Calculated properties

Crystal	Case	Theory	Remark	A_iso(¹⁷⁷Hf) [MHz]	¹⁷⁷Hf anisotropic hyperfine parameter b (A∥ = a + 2b) [MHz]
m-hafnium oxide	complex of carbon incorporated on the oxygen sublattice and lanthanum incorporated on the hafnium sublattice, charge -2, spin 1/2, on the O site with 4 Hf at a mean 2.20 Å, about C1 symmetry, nucleus: Hf with 6 O at 2.05 to 2.34 Å and 1 C at 2.15 Å, 2.15 Å from the atom with the most spin	r2SCAN on HSE06 geometries	the isotropic part lacks core polarization	-23.1	1.85